Relaxed structures from a DFT study of the reaction O-Zr(NEtMe)3* → O-Zr(NEtMe)(NMeCHMe)* + HNEtMe (hydrogen transfer between ligands; following O-H* + Zr(NEtMe)4 → O-Zr(NEtMe)3* + HNEtMe; the grafted Zr is bonded to one O and one OH of the surface) on α-cristobalite SiO2(101) with 4.9 single silanols per nm²

They can include metastable forms, forms that only their symmetry keeps from distorting, and reference structures, such as a clean host or a free molecule. Many lattices were held, and may come from another functional. Learned potentials proposed many of the starting structures, and made any amorphous part.

A slab (9 C, 39 H, 3 N, 64 O, 32 Si and 1 Zr atoms), relaxed in r2SCAN+rVV10 with the first 40 atoms held:
148
Lattice="12.8567 0 0 -2.0524 12.6918 0 0 0 25" pbc="T T F"
H 7.08 2.814 6
H 3.353 5.987 6
H -0.375 9.16 6
H 8.755 12.333 6
H 1.73 0.184 6.474
H 10.859 3.357 6.474
H 7.132 6.53 6.474
H 3.405 9.703 6.474
O 5.86 1.102 7.332
O 2.133 4.275 7.332
O 11.262 7.448 7.332
O 7.535 10.621 7.332
Si 6.589 2.542 7.355
Si 2.862 5.715 7.355
Si -0.866 8.888 7.355
Si 8.264 12.061 7.355
Si 2.254 0.295 7.843
O 9.267 0.518 7.774
Si 11.383 3.467 7.843
O 5.539 3.691 7.774
Si 7.656 6.64 7.843
O 1.812 6.864 7.774
Si 3.929 9.813 7.843
O 10.941 10.037 7.774
O 0 2.816 7.898
O 9.129 5.989 7.898
O 5.402 9.162 7.898
O 1.675 12.335 7.898
Si 5.232 0.017 8.345
O 2.383 1.84 8.29
Si 1.505 3.19 8.345
O 11.512 5.013 8.29
Si 10.634 6.363 8.345
O 7.785 8.186 8.29
Si 6.907 9.536 8.345
O 4.058 11.358 8.29
O 7.806 2.577 8.414
O 4.078 5.75 8.414
O 0.351 8.923 8.414
O 9.481 12.096 8.414
Si 9.108 1.721 8.851
O 10.408 2.678 8.866
Si 5.379 4.893 8.852
O 6.681 5.85 8.865
Si 1.651 8.063 8.851
O 2.953 9.021 8.866
Si 10.781 11.238 8.853
O -0.775 12.195 8.865
O 5.218 0.68 9.816
O 1.528 3.825 9.827
O 10.657 7.003 9.825
O 6.912 10.181 9.827
O 1.466 7.451 10.335
O 10.58 10.662 10.349
O 8.933 1.145 10.354
O 5.197 4.318 10.35
O 0.072 2.16 11.247
O 9.188 5.337 11.228
O 5.452 8.517 11.236
O 1.703 11.714 11.218
Si 4.535 0.439 11.259
Si 0.856 3.581 11.269
Si 9.977 6.753 11.259
Si 6.249 9.925 11.271
O 3.551 1.655 11.648
O -0.172 4.79 11.588
O 8.952 7.956 11.59
O 5.229 11.122 11.646
Si 9.407 1.365 11.889
Si 5.661 4.542 11.886
Si 1.927 7.695 11.869
Si 11.071 10.855 11.883
O -0.321 10.232 12.112
O 10.871 0.755 12.17
O 7.128 3.921 12.155
O 3.397 7.083 12.154
O 2.053 9.266 12.185
O 5.74 0.454 12.347
O 9.51 2.93 12.269
O 5.793 6.11 12.251
O -1.672 12.42 12.272
Si 12.428 1.118 12.392
O 1.994 3.611 12.413
Si 8.675 4.307 12.377
O 11.128 6.769 12.397
Si 4.942 7.475 12.377
O 7.412 9.944 12.396
Si 1.228 10.65 12.364
Si -0.395 5.913 12.736
Si 8.736 9.078 12.741
Si 5.004 12.303 12.721
O 8.339 0.582 12.825
Si 3.331 2.778 12.813
O 4.601 3.789 12.838
O 0.867 6.921 12.822
O 10.007 10.069 12.823
O 8.911 5 13.836
O 5.179 8.158 13.842
O 1.544 11.285 13.789
O -0.185 1.797 13.855
H 0.73 1.782 14.18
H 6.08 1.838 14.166
H 9.825 4.967 14.159
O -0.734 5.191 14.159
H 6.097 8.143 14.151
O 8.384 8.353 14.16
O 4.635 11.679 14.202
O 3.027 2.137 14.253
H -0.34 4.324 14.315
H 8.745 7.47 14.304
H 4.98 10.808 14.441
H 2.549 8.646 14.787
H 3.748 1.768 14.889
H 1.833 0.062 15.122
H -1.105 10.414 15.068
H 10.466 11.622 15.235
C 6.062 1.94 15.251
H 5.926 3.011 15.459
Zr 2.443 11.774 15.514
H 7.049 1.649 15.64
C -1.527 11.173 15.734
N 4.979 1.148 15.838
C 2.281 8.468 15.834
H 2.147 7.391 15.96
H 1.319 8.954 16.032
C -0.483 12.238 16.053
H 4.313 8.472 16.541
N 3.549 10.427 16.595
H 10.968 10.673 16.636
H 1.127 0.311 16.716
N 0.741 11.718 16.65
C 3.367 8.998 16.754
H 4.085 3.533 16.879
H 2.809 2.337 17.138
H 5.611 10.503 17.101
H 4.745 12.04 17.235
C 4.804 1.518 17.257
C 4.645 10.956 17.381
C 3.806 2.65 17.461
H 5.782 1.798 17.676
H 4.464 0.648 17.834
H 3.116 8.768 17.805
H -0.122 10.348 18.034
C 0.556 11.213 17.993
H 1.516 10.897 18.41
H 3.753 2.939 18.515
H 4.504 10.78 18.459
H 0.135 11.987 18.656

A slab (9 C, 39 H, 3 N, 64 O, 32 Si and 1 Zr atoms), relaxed in r2SCAN+rVV10 with the first 40 atoms held:
148
Lattice="12.8567 0 0 -2.0524 12.6918 0 0 0 25" pbc="T T F"
H 7.08 2.814 6
H 3.353 5.987 6
H -0.375 9.16 6
H 8.755 12.333 6
H 1.73 0.184 6.474
H 10.859 3.357 6.474
H 7.132 6.53 6.474
H 3.405 9.703 6.474
O 5.86 1.102 7.332
O 2.133 4.275 7.332
O 11.262 7.448 7.332
O 7.535 10.621 7.332
Si 6.589 2.542 7.355
Si 2.862 5.715 7.355
Si -0.866 8.888 7.355
Si 8.264 12.061 7.355
Si 2.254 0.295 7.843
O 9.267 0.518 7.774
Si 11.383 3.467 7.843
O 5.539 3.691 7.774
Si 7.656 6.64 7.843
O 1.812 6.864 7.774
Si 3.929 9.813 7.843
O 10.941 10.037 7.774
O 0 2.816 7.898
O 9.129 5.989 7.898
O 5.402 9.162 7.898
O 1.675 12.335 7.898
Si 5.232 0.017 8.345
O 2.383 1.84 8.29
Si 1.505 3.19 8.345
O 11.512 5.013 8.29
Si 10.634 6.363 8.345
O 7.785 8.186 8.29
Si 6.907 9.536 8.345
O 4.058 11.358 8.29
O 7.806 2.577 8.414
O 4.078 5.75 8.414
O 0.351 8.923 8.414
O 9.481 12.096 8.414
Si 1.652 8.063 8.848
Si 10.78 11.238 8.848
Si 9.112 1.721 8.858
O 10.405 2.684 8.864
Si 5.376 4.89 8.86
O 6.679 5.849 8.863
O 2.952 9.023 8.864
O -0.774 12.191 8.865
O 5.231 0.663 9.822
O 1.5 3.864 9.802
O 10.653 7.004 9.826
O 6.915 10.192 9.822
O 1.472 7.463 10.337
O 10.568 10.638 10.333
O 8.984 1.152 10.374
O 5.186 4.324 10.36
O 9.132 5.389 11.237
O 5.418 8.555 11.222
Si 4.505 0.522 11.259
O 0.045 2.244 11.271
Si 0.84 3.661 11.255
Si 9.951 6.787 11.255
Si 6.223 9.959 11.253
O 1.651 11.804 11.281
O 3.554 1.778 11.544
O -0.194 4.88 11.548
O 8.943 8.017 11.556
O 5.213 11.177 11.598
Si 9.422 1.407 11.919
Si 5.602 4.549 11.912
Si 1.907 7.748 11.869
Si 11.043 10.89 11.86
O -0.356 10.261 12.132
O 7.085 3.955 12.19
O 5.747 6.133 12.24
O 3.369 7.148 12.204
O 2.031 9.328 12.153
O -1.694 12.459 12.182
O 10.887 0.855 12.298
O 9.467 2.98 12.271
O 5.711 0.515 12.365
Si 12.473 1.182 12.429
O 1.999 3.748 12.359
Si 8.629 4.352 12.385
O 11.083 6.805 12.415
Si 4.926 7.51 12.371
O 7.374 9.975 12.395
Si 1.189 10.696 12.377
Si -0.416 5.97 12.723
Si 8.714 9.122 12.717
Si 4.978 12.351 12.68
O 8.326 0.607 12.827
Si 3.254 2.792 12.82
O 0.824 7.009 12.823
O 9.969 10.136 12.824
O 4.56 3.801 12.878
O 8.883 5.05 13.845
O 5.22 8.216 13.821
O 1.485 11.25 13.846
O 0.034 1.777 13.88
H 1.013 1.827 14.05
O 2.901 2.027 14.144
O -0.722 5.231 14.145
H 6.149 8.19 14.097
O 8.393 8.369 14.133
O 4.619 11.621 14.139
H 9.801 5.009 14.153
H 8.699 7.456 14.218
H -0.249 4.408 14.323
H 4.987 10.732 14.262
H 6.49 2.177 14.364
H 2.687 8.539 14.751
H 0.05 9.086 14.774
H -0.836 11.42 14.832
H 4.26 1.544 14.914
H 11.152 9.106 14.915
C 6.249 1.98 15.41
C -0.777 9.355 15.433
N 5.055 1.136 15.496
Zr 2.593 11.663 15.454
H 2.746 7.098 15.758
C 2.618 8.182 15.783
C -0.779 10.835 15.752
H 7.101 1.483 15.882
H 6.08 2.941 15.909
H 1.613 8.39 16.154
H 4.67 8.463 16.342
H -0.726 8.737 16.333
H -1.665 11.081 16.356
H 2.577 1.731 16.542
N 3.657 10.284 16.534
N 0.425 11.316 16.484
C 3.679 8.838 16.643
H 0.274 12.315 16.614
C 4.504 0.776 16.804
H 5.749 10.477 16.842
H 4.831 11.975 17.026
C 4.793 10.891 17.204
C 3.361 1.632 17.301
H 5.32 0.726 17.538
H 3.673 2.656 17.551
H 3.548 8.541 17.699
H 0.829 9.702 17.788
C 0.53 10.749 17.84
H 2.926 1.205 18.212
H 4.757 10.746 18.294
H -0.425 10.819 18.378
H 1.3 11.293 18.388

A slab (6 C, 30 H, 2 N, 64 O, 32 Si and 1 Zr atoms), relaxed in r2SCAN+rVV10 with the first 40 atoms held:
135
Lattice="12.8567 0 0 -2.0524 12.6918 0 0 0 25" pbc="T T F"
H 7.08 2.814 6
H 3.353 5.987 6
H -0.375 9.16 6
H 8.755 12.333 6
H 1.73 0.184 6.474
H 10.859 3.357 6.474
H 7.132 6.53 6.474
H 3.405 9.703 6.474
O 5.86 1.102 7.332
O 2.133 4.275 7.332
O 11.262 7.448 7.332
O 7.535 10.621 7.332
Si 6.589 2.542 7.355
Si 2.862 5.715 7.355
Si -0.866 8.888 7.355
Si 8.264 12.061 7.355
Si 2.254 0.295 7.843
O 9.267 0.518 7.774
Si 11.383 3.467 7.843
O 5.539 3.691 7.774
Si 7.656 6.64 7.843
O 1.812 6.864 7.774
Si 3.929 9.813 7.843
O 10.941 10.037 7.774
O 0 2.816 7.898
O 9.129 5.989 7.898
O 5.402 9.162 7.898
O 1.675 12.335 7.898
Si 5.232 0.017 8.345
O 2.383 1.84 8.29
Si 1.505 3.19 8.345
O 11.512 5.013 8.29
Si 10.634 6.363 8.345
O 7.785 8.186 8.29
Si 6.907 9.536 8.345
O 4.058 11.358 8.29
O 7.806 2.577 8.414
O 4.078 5.75 8.414
O 0.351 8.923 8.414
O 9.481 12.096 8.414
Si 1.652 8.064 8.85
Si 10.774 11.236 8.848
Si 9.114 1.723 8.852
O 10.406 2.686 8.863
Si 5.376 4.89 8.86
O 6.679 5.849 8.862
O 2.952 9.024 8.864
O -0.773 12.184 8.866
O 1.504 3.871 9.796
O 10.658 7.015 9.82
O 6.928 10.187 9.822
O 5.241 0.617 9.85
O 1.477 7.47 10.342
O 10.505 10.648 10.325
O 8.994 1.151 10.365
O 5.19 4.322 10.359
O 9.13 5.403 11.216
Si 9.959 6.795 11.25
O 5.41 8.561 11.221
Si 6.235 9.951 11.249
Si 4.503 0.483 11.285
O 0.088 2.217 11.256
Si 0.858 3.649 11.252
O 1.616 11.785 11.313
O 3.593 1.765 11.567
O -0.193 4.851 11.554
O 8.951 8.022 11.559
O 5.243 11.19 11.582
Si 11.003 10.873 11.848
Si 9.453 1.431 11.897
Si 5.618 4.549 11.909
Si 1.905 7.739 11.88
O -0.406 10.188 12.022
O 9.502 3.003 12.237
O 7.103 3.955 12.175
O 5.756 6.135 12.23
O 3.375 7.159 12.213
O 2.008 9.321 12.187
O -1.683 12.435 12.185
O 10.908 0.861 12.281
O 2.031 3.753 12.337
O 5.678 0.405 12.44
Si 12.501 1.17 12.424
Si 8.645 4.363 12.367
O 11.093 6.792 12.405
Si 4.935 7.511 12.375
O 7.367 9.967 12.406
Si 1.099 10.656 12.362
Si -0.415 5.947 12.724
Si 8.706 9.11 12.732
Si 5.033 12.354 12.669
O 8.333 0.66 12.805
Si 3.275 2.8 12.828
O 0.832 6.978 12.826
O 9.95 10.132 12.837
O 4.585 3.802 12.883
O 8.902 5.054 13.827
O 5.243 8.213 13.822
O 0.052 1.788 13.864
O 1.265 11.19 13.869
H 1.028 1.828 14.056
O 2.896 2.052 14.15
H 9.816 5.001 14.146
O -0.73 5.21 14.144
H 6.167 8.148 14.113
O 8.353 8.349 14.133
O 4.791 11.61 14.16
H -0.277 4.375 14.322
H 8.721 7.466 14.263
H 5.253 10.766 14.287
H 2.46 8.881 14.706
H 6.397 2.278 14.811
H 4.133 1.489 14.995
Zr 2.717 11.562 15.15
N 4.901 1.022 15.577
C 6.033 1.924 15.78
H 3.508 7.986 15.776
C 2.692 8.722 15.771
H 1.13 7.244 15.959
H 2.231 0.908 16.339
H 6.848 1.403 16.292
N 3.178 9.988 16.331
H 5.742 2.792 16.38
H 0.632 8.881 16.419
C 1.455 8.161 16.459
C 4.28 0.341 16.719
C 2.937 0.864 17.171
H 5.008 0.261 17.538
H 1.65 7.921 17.507
H 3.001 1.876 17.593
H 4.601 9.123 17.626
C 3.785 9.861 17.637
H 2.52 0.207 17.939
H 4.201 10.82 17.956
H 3.063 9.547 18.402

A slab (6 C, 30 H, 2 N, 64 O, 32 Si and 1 Zr atoms), relaxed in r2SCAN+rVV10 with the first 40 atoms held:
135
Lattice="12.8567 0 0 -2.0524 12.6918 0 0 0 25" pbc="T T F"
H 7.08 2.814 6
H 3.353 5.987 6
H -0.375 9.16 6
H 8.755 12.333 6
H 1.73 0.184 6.474
H 10.859 3.357 6.474
H 7.132 6.53 6.474
H 3.405 9.703 6.474
O 5.86 1.102 7.332
O 2.133 4.275 7.332
O 11.262 7.448 7.332
O 7.535 10.621 7.332
Si 6.589 2.542 7.355
Si 2.862 5.715 7.355
Si -0.866 8.888 7.355
Si 8.264 12.061 7.355
Si 2.254 0.295 7.843
O 9.267 0.518 7.774
Si 11.383 3.467 7.843
O 5.539 3.691 7.774
Si 7.656 6.64 7.843
O 1.812 6.864 7.774
Si 3.929 9.813 7.843
O 10.941 10.037 7.774
O 0 2.816 7.898
O 9.129 5.989 7.898
O 5.402 9.162 7.898
O 1.675 12.335 7.898
Si 5.232 0.017 8.345
O 2.383 1.84 8.29
Si 1.505 3.19 8.345
O 11.512 5.013 8.29
Si 10.634 6.363 8.345
O 7.785 8.186 8.29
Si 6.907 9.536 8.345
O 4.058 11.358 8.29
O 7.806 2.577 8.414
O 4.078 5.75 8.414
O 0.351 8.923 8.414
O 9.481 12.096 8.414
Si 1.651 8.064 8.85
Si 10.775 11.236 8.849
Si 9.114 1.723 8.852
O 10.406 2.686 8.863
Si 5.376 4.891 8.859
O 6.678 5.85 8.862
O 2.952 9.024 8.864
O -0.773 12.184 8.866
O 5.238 0.615 9.849
O 1.506 3.869 9.798
O 10.655 7.018 9.819
O 6.925 10.19 9.822
O 1.469 7.472 10.341
O 10.515 10.645 10.327
O 8.997 1.151 10.365
O 5.194 4.319 10.357
O 9.129 5.405 11.217
Si 9.957 6.797 11.249
O 5.41 8.567 11.221
Si 4.506 0.49 11.287
O 0.091 2.215 11.257
Si 0.86 3.647 11.254
Si 6.235 9.957 11.252
O 1.631 11.785 11.343
O 3.588 1.769 11.556
O -0.193 4.848 11.553
O 8.95 8.022 11.564
O 5.243 11.196 11.59
Si 9.46 1.434 11.897
Si 5.624 4.549 11.905
Si 1.907 7.73 11.878
Si 11.012 10.871 11.851
O -0.396 10.189 12.035
O 9.511 3.006 12.233
O 7.107 3.953 12.177
O 5.765 6.136 12.221
O 3.377 7.139 12.187
O 2.017 9.31 12.195
O -1.677 12.433 12.186
O 10.913 0.86 12.281
O 2.029 3.749 12.344
O 5.691 0.439 12.431
Si 12.506 1.168 12.424
Si 8.649 4.364 12.368
O 11.095 6.795 12.401
Si 4.932 7.505 12.363
O 7.368 9.97 12.407
Si 1.112 10.644 12.379
Si -0.417 5.945 12.722
Si 8.707 9.113 12.736
Si 5.034 12.37 12.668
O 8.341 0.666 12.808
Si 3.281 2.799 12.823
O 0.835 6.97 12.825
O 9.956 10.131 12.838
O 4.587 3.805 12.877
O 8.907 5.051 13.829
O 5.215 8.202 13.817
O 0.057 1.781 13.866
O 1.279 11.159 13.896
H 1.033 1.82 14.056
O 2.921 2.04 14.144
H 9.824 5.002 14.143
O -0.747 5.21 14.139
H 6.136 8.155 14.12
O 8.356 8.357 14.139
O 4.775 11.64 14.16
H -0.273 4.392 14.339
H 8.719 7.471 14.267
H 5.166 10.758 14.274
H 6.436 2.298 14.843
H 4.171 1.51 14.993
Zr 2.711 11.588 15.174
H 2.011 8.723 15.315
N 4.928 1.046 15.592
H 3.553 7.962 15.699
C 6.059 1.946 15.808
C 2.815 8.687 16.06
H 6.194 9.813 16.071
H 2.247 1.026 16.328
H 6.867 1.426 16.332
N 3.387 10.014 16.25
H 5.761 2.816 16.403
C 4.272 0.387 16.73
H 5.542 8.311 16.739
C 5.708 9.37 16.946
H 2.38 8.312 16.997
C 2.944 0.963 17.166
C 4.404 10.087 17.286
H 4.622 11.147 17.485
H 4.988 0.294 17.559
H 3.044 1.976 17.58
H 6.411 9.443 17.78
H 2.497 0.331 17.938
H 3.998 9.679 18.226

A slab (6 C, 30 H, 2 N, 64 O, 32 Si and 1 Zr atoms), relaxed in r2SCAN+rVV10 with the first 40 atoms held:
135
Lattice="12.8567 0 0 -2.0524 12.6918 0 0 0 25" pbc="T T F"
H 7.08 2.814 6
H 3.353 5.987 6
H -0.375 9.16 6
H 8.755 12.333 6
H 1.73 0.184 6.474
H 10.859 3.357 6.474
H 7.132 6.53 6.474
H 3.405 9.703 6.474
O 5.86 1.102 7.332
O 2.133 4.275 7.332
O 11.262 7.448 7.332
O 7.535 10.621 7.332
Si 6.589 2.542 7.355
Si 2.862 5.715 7.355
Si -0.866 8.888 7.355
Si 8.264 12.061 7.355
Si 2.254 0.295 7.843
O 9.267 0.518 7.774
Si 11.383 3.467 7.843
O 5.539 3.691 7.774
Si 7.656 6.64 7.843
O 1.812 6.864 7.774
Si 3.929 9.813 7.843
O 10.941 10.037 7.774
O 0 2.816 7.898
O 9.129 5.989 7.898
O 5.402 9.162 7.898
O 1.675 12.335 7.898
Si 5.232 0.017 8.345
O 2.383 1.84 8.29
Si 1.505 3.19 8.345
O 11.512 5.013 8.29
Si 10.634 6.363 8.345
O 7.785 8.186 8.29
Si 6.907 9.536 8.345
O 4.058 11.358 8.29
O 7.806 2.577 8.414
O 4.078 5.75 8.414
O 0.351 8.923 8.414
O 9.481 12.096 8.414
Si 9.108 1.722 8.843
O 10.407 2.678 8.867
Si 5.379 4.893 8.854
O 6.681 5.849 8.865
Si 1.651 8.068 8.859
O 2.958 9.017 8.865
Si 10.778 11.236 8.851
O -0.777 12.192 8.866
O 5.322 0.652 9.819
O 1.525 3.789 9.849
O 10.65 6.999 9.826
O 6.874 10.183 9.832
O 8.92 1.139 10.34
O 10.538 10.646 10.334
O 5.194 4.32 10.353
O 1.454 7.519 10.366
O 1.698 11.681 11.106
Si 4.504 0.411 11.182
O 9.139 5.359 11.225
O -0.017 2.184 11.265
Si 0.857 3.553 11.3
Si 9.958 6.76 11.257
O 5.459 8.498 11.269
Si 6.232 9.918 11.285
O 3.535 1.67 11.415
O -0.103 4.814 11.626
O 8.95 7.977 11.586
O 5.187 11.103 11.689
Si 9.374 1.379 11.871
Si 5.613 4.517 11.904
Si 1.894 7.776 11.909
Si 11.045 10.855 11.86
O -0.344 10.239 12.05
O 10.814 0.743 12.192
O 9.48 2.944 12.244
O 7.096 3.931 12.196
O 3.354 7.138 12.182
O -1.71 12.426 12.215
O 5.703 6.079 12.307
O 2.024 9.337 12.279
O 5.628 0.43 12.394
Si 12.377 1.107 12.391
Si 8.648 4.323 12.376
O 11.104 6.746 12.396
Si 4.905 7.479 12.416
O 7.408 9.966 12.392
Si 1.178 10.731 12.354
O 1.978 3.472 12.468
Si 3.336 2.608 12.744
Si 8.727 9.093 12.742
Si 4.958 12.319 12.712
O 8.259 0.63 12.789
O 4.575 3.685 12.82
Si -0.394 5.94 12.753
O 0.829 6.991 12.848
O 9.999 10.083 12.833
O 1.398 11.538 13.692
O 8.912 4.996 13.839
O -0.223 1.731 13.874
O 5.142 8.177 13.871
O 3.284 1.687 14.034
H 9.836 4.988 14.134
H 0.676 1.613 14.211
O -0.749 5.225 14.177
H 6.058 8.192 14.185
O 8.368 8.36 14.153
O 4.598 11.803 14.247
H 8.734 7.48 14.301
H -0.292 4.402 14.386
H 4.539 10.853 14.424
H 5.717 2.724 14.611
H 8.011 2.182 14.739
Zr 4.58 0.207 14.838
H 2.288 9.044 14.988
N 5.975 1.968 15.245
C 7.386 2.097 15.628
H 3.67 3.479 15.751
H 0.579 10.628 15.842
C 1.985 9.023 16.039
H 7.695 1.206 16.178
H 1.214 8.255 16.154
C 4.976 1.864 16.334
H 7.541 2.976 16.262
N 2.429 11.463 16.307
C 1.452 10.391 16.456
C 4.229 3.14 16.628
H 2.848 8.716 16.636
H 4.884 3.963 16.952
H 4.242 12.147 17.143
H 5.497 1.49 17.222
H 3.503 2.971 17.429
C 3.413 11.467 17.371
H 1.107 10.353 17.502
H 3.862 10.474 17.521
H 2.987 11.788 18.336

A slab (6 C, 30 H, 2 N, 64 O, 32 Si and 1 Zr atoms), relaxed in r2SCAN+rVV10 with the first 40 atoms held:
135
Lattice="12.8567 0 0 -2.0524 12.6918 0 0 0 25" pbc="T T F"
H 7.08 2.814 6
H 3.353 5.987 6
H -0.375 9.16 6
H 8.755 12.333 6
H 1.73 0.184 6.474
H 10.859 3.357 6.474
H 7.132 6.53 6.474
H 3.405 9.703 6.474
O 5.86 1.102 7.332
O 2.133 4.275 7.332
O 11.262 7.448 7.332
O 7.535 10.621 7.332
Si 6.589 2.542 7.355
Si 2.862 5.715 7.355
Si -0.866 8.888 7.355
Si 8.264 12.061 7.355
Si 2.254 0.294 7.843
O 9.266 0.518 7.774
Si 11.383 3.467 7.843
O 5.539 3.691 7.774
Si 7.656 6.64 7.843
O 1.812 6.864 7.774
Si 3.929 9.813 7.843
O 10.942 10.037 7.774
O 0 2.816 7.898
O 9.129 5.989 7.898
O 5.402 9.162 7.898
O 1.675 12.335 7.898
Si 5.232 0.017 8.345
O 2.383 1.84 8.29
Si 1.505 3.19 8.345
O 11.512 5.013 8.29
Si 10.634 6.363 8.345
O 7.785 8.186 8.29
Si 6.907 9.536 8.345
O 4.058 11.358 8.29
O 7.806 2.577 8.414
O 4.078 5.75 8.414
O 0.351 8.923 8.414
O 9.48 12.096 8.414
Si 1.652 8.063 8.847
Si 9.114 1.723 8.852
O 10.406 2.686 8.864
Si 5.376 4.891 8.859
O 6.678 5.85 8.862
O 2.951 9.024 8.865
Si 10.777 11.237 8.851
O -0.772 12.186 8.866
O 5.226 0.611 9.85
O 1.508 3.878 9.793
O 10.654 7.022 9.818
O 6.919 10.19 9.823
O 1.469 7.452 10.33
O 10.539 10.648 10.335
O 8.995 1.152 10.366
O 5.194 4.322 10.358
O 0.083 2.234 11.25
Si 0.852 3.666 11.246
O 9.106 5.43 11.216
Si 9.947 6.814 11.245
O 5.385 8.594 11.236
Si 4.502 0.516 11.294
Si 6.222 9.977 11.253
O 1.62 11.819 11.396
O 3.59 1.805 11.542
O -0.204 4.866 11.536
O 8.95 8.051 11.551
O 5.242 11.228 11.585
Si 9.456 1.45 11.895
Si 5.616 4.567 11.906
Si 1.898 7.731 11.864
Si 11.015 10.89 11.865
O 2.014 9.317 12.139
O -0.396 10.219 12.099
O 9.503 3.027 12.213
O 7.096 3.97 12.191
O 5.759 6.157 12.207
O 3.365 7.145 12.2
O -1.684 12.457 12.184
O 10.909 0.883 12.285
O 2.018 3.774 12.339
O 5.701 0.488 12.421
Si 12.501 1.191 12.422
Si 8.64 4.381 12.366
O 11.079 6.804 12.402
Si 4.919 7.52 12.371
O 7.355 9.984 12.41
Si 1.128 10.648 12.408
Si -0.429 5.956 12.712
Si 8.699 9.132 12.729
Si 5.029 12.4 12.666
O 8.344 0.686 12.815
Si 3.271 2.824 12.814
O 0.818 6.987 12.813
O 9.942 10.157 12.839
O 4.573 3.835 12.88
O 8.91 5.06 13.829
O 5.205 8.2 13.833
O 0.055 1.812 13.86
O 1.354 11.093 13.941
H 1.032 1.852 14.049
O 2.901 2.055 14.127
H 9.83 5.015 14.132
O -0.746 5.209 14.127
H 6.129 8.151 14.124
O 8.352 8.364 14.127
H 8.719 7.479 14.249
O 4.761 11.661 14.153
H -0.292 4.375 14.302
H 5.222 10.818 14.284
H 2.539 8.414 14.631
H 6.348 2.263 14.873
H 4.092 1.436 14.962
Zr 2.744 11.522 15.261
N 4.84 0.995 15.596
H 2.121 7.122 15.75
C 2.269 8.2 15.669
C 5.92 1.953 15.83
H 1.311 8.686 15.884
H 2.113 0.812 16.191
H 5.547 2.844 16.348
H 6.708 1.501 16.439
H 4.293 8.132 16.389
N 3.59 10.105 16.448
C 3.362 8.681 16.601
C 4.16 0.352 16.73
C 2.772 0.853 17.06
H 5.604 10.116 17.111
H 4.802 11.693 17.128
C 4.642 10.617 17.301
H 2.776 1.894 17.411
H 4.826 0.345 17.603
H 3.097 8.463 17.648
H 2.335 0.236 17.85
H 4.404 10.499 18.368

A slab (6 C, 30 H, 2 N, 64 O, 32 Si and 1 Zr atoms), relaxed in r2SCAN+rVV10 with the first 40 atoms held:
135
Lattice="12.8567 0 0 -2.0524 12.6918 0 0 0 25" pbc="T T F"
H 7.08 2.814 6
H 3.353 5.987 6
H -0.375 9.16 6
H 8.755 12.333 6
H 1.73 0.184 6.474
H 10.859 3.357 6.474
H 7.132 6.53 6.474
H 3.405 9.703 6.474
O 5.86 1.102 7.332
O 2.133 4.275 7.332
O 11.262 7.448 7.332
O 7.535 10.621 7.332
Si 6.589 2.542 7.355
Si 2.862 5.715 7.355
Si -0.866 8.888 7.355
Si 8.264 12.061 7.355
Si 2.254 0.295 7.843
O 9.267 0.518 7.774
Si 11.383 3.467 7.843
O 5.539 3.691 7.774
Si 7.656 6.64 7.843
O 1.812 6.864 7.774
Si 3.929 9.813 7.843
O 10.941 10.037 7.774
O 0 2.816 7.898
O 9.129 5.989 7.898
O 5.402 9.162 7.898
O 1.675 12.335 7.898
Si 5.232 0.017 8.345
O 2.383 1.84 8.29
Si 1.505 3.19 8.345
O 11.512 5.013 8.29
Si 10.634 6.363 8.345
O 7.785 8.186 8.29
Si 6.907 9.536 8.345
O 4.058 11.358 8.29
O 7.806 2.577 8.414
O 4.078 5.75 8.414
O 0.351 8.923 8.414
O 9.481 12.096 8.414
Si 1.652 8.064 8.848
Si 9.114 1.723 8.852
O 10.406 2.685 8.864
Si 5.377 4.892 8.86
O 6.679 5.85 8.863
O 2.952 9.024 8.866
Si 10.778 11.236 8.851
O -0.772 12.187 8.867
O 1.507 3.875 9.795
O 10.653 7.019 9.819
O 6.918 10.188 9.824
O 5.227 0.606 9.851
O 1.469 7.462 10.335
O 10.541 10.646 10.335
O 8.991 1.156 10.368
O 5.193 4.331 10.362
Si 0.85 3.664 11.247
O 9.107 5.425 11.219
Si 9.945 6.811 11.246
O 5.384 8.589 11.237
Si 4.499 0.514 11.293
O 0.077 2.235 11.253
Si 6.22 9.973 11.253
O 1.612 11.821 11.4
O 3.591 1.808 11.531
O -0.203 4.867 11.537
O 8.947 8.046 11.552
O 5.237 11.222 11.581
Si 9.448 1.45 11.9
Si 5.612 4.571 11.912
Si 1.893 7.739 11.871
Si 11.009 10.89 11.867
O -0.402 10.222 12.112
O 9.493 3.024 12.23
O 7.092 3.975 12.198
O 5.75 6.159 12.229
O 3.36 7.153 12.209
O 2.006 9.323 12.16
O -1.693 12.457 12.184
O 10.901 0.883 12.289
O 2.014 3.769 12.342
O 5.696 0.484 12.422
Si 12.493 1.191 12.423
Si 8.636 4.382 12.373
O 11.077 6.802 12.404
Si 4.913 7.525 12.379
O 7.351 9.981 12.411
Si 1.121 10.656 12.421
Si -0.43 5.955 12.714
Si 8.695 9.128 12.731
Si 5.023 12.392 12.663
O 8.337 0.679 12.816
Si 3.27 2.818 12.808
O 0.813 6.989 12.816
O 9.935 10.156 12.84
O 4.569 3.832 12.882
O 8.905 5.069 13.833
O 5.199 8.219 13.837
O 0.051 1.808 13.862
H 1.028 1.842 14.045
O 1.345 11.114 13.95
O 2.909 2.037 14.117
H 9.825 5.024 14.137
O -0.747 5.206 14.127
H 6.123 8.164 14.129
O 8.35 8.359 14.129
O 4.753 11.646 14.146
H 8.702 7.466 14.238
H -0.294 4.369 14.296
H 5.178 10.78 14.258
H 2.497 8.401 14.678
H 6.447 2.262 14.786
H 4.163 1.487 14.942
Zr 2.74 11.577 15.257
N 4.919 1.052 15.567
C 2.227 8.237 15.724
C 6.03 1.984 15.757
H 2.062 7.166 15.855
H 1.278 8.748 15.92
H 2.208 1.014 16.26
H 5.693 2.895 16.263
H 6.817 1.52 16.359
H 4.256 8.182 16.426
N 3.564 10.159 16.451
C 3.33 8.739 16.634
C 4.245 0.449 16.725
C 2.9 1.026 17.104
H 5.592 10.159 17.069
H 4.808 11.744 17.079
C 4.64 10.673 17.274
H 2.976 2.069 17.442
H 4.941 0.414 17.574
H 3.074 8.545 17.688
H 2.463 0.442 17.918
H 4.424 10.575 18.347
